{"compound": "O-covered Ir(111) (0.25 ML, fcc sites, 2×2)", "system": "surface Ir atom (bonded to H and 9 Ir, and to B of the adsorbate; 1.1 Å below the adsorbate-free surface's top heavy atom) beside reacted B2H6 (split into B2H4 (on Ir and O) and 2 × H (on Ir)), θ = 0.98 nm⁻²", "method": "r²SCAN on r²SCAN+rVV10 geometries", "remark": "other products may be lower", "ground-state partial charge on Ir from Bader analysis [e]": -0.18, "net Bader charge of the core-ionized iridium atom, core-hole charge included [e]": -0.34}